Formula	Space group	System	Functional	Nearest-neighbor distance averaged over all atoms [Å]	Film thickness t from the outermost nuclear positions [Å]	Shortest interatomic distance [Å]
Sc₃In₂N₅ (100)	No. 12	9.2 Å thick	PBEsol	2.147	8.069	1.997